[GGA-PBEsol] MgCd3Se3Te in Pmm2, -1% biaxial strain in the (001) plane: density of states within about 0.2 eV of the Fermi energy = 0.198 states/eV per atom, strain energy per atom = 1.817 meV atom⁻¹, average in-plane stress (σxx + σyy)/2 (tensile > 0) = -1.155 GPa
[r²SCAN+SOC] tetragonal ZnCu₂Sc₃ in No. 123: density of states within about 0.2 eV of the Fermi energy = 0.626 states/eV per atom
[vdW-DF-cx] tetragonal GaCa₂CuTe₄ in No. 121: formation energy per atom = -0.67 eV/atom
[r2SCAN meta-GGA] tetragonal AlAg₆Co in No. 123: total magnetic moment per atom = 0.00 Bohr magnetons per atom